DFT results

C4H12AgNS5 in Cc, monoclinic
functional: r2SCAN+rVV10
elastic constant (C44): 6.1 GPa
elastic constant (C55): 6.7 GPa
elastic constant (C66): 3.7 GPa
elastic constant (C15): 0.1 GPa
elastic constant (C25): 0.5 GPa
elastic constant (C35): 1.1 GPa